amorphous In-Zn oxide (In:Zn = 5:1), In atom (with a share of the trapped electrons; neighbours O at 2.16, 2.20, 2.21 and 2.22 Å; nearest metal In at 2.88 Å; 1.73 Å from the defect) at an O vacancy (charge 0; the missing O was bonded to 3 In; nearest metals In at 1.6 Å, In at 1.7 Å, In at 2.0 Å and In at 3.8 Å)
functional: LAK on r2SCAN geometries
remark: such values missed their lab check, which had only other elements; a learned potential made the glass
nuclear quadrupole interaction constant C_Q(¹¹⁵In): 173 MHz
EFG asymmetry parameter η: 0.50

amorphous In-Ga oxide (In:Ga = 1:2), In atom (bonded to 6 O at 2.12 to 2.31 Å), defect-free, quenched sample 3
functional: r2SCAN meta-GGA
remark: such values missed their lab check, which had only other elements; a learned potential made the glass
nuclear quadrupole interaction constant C_Q(¹¹⁵In): 237 MHz
EFG asymmetry parameter η: 0.30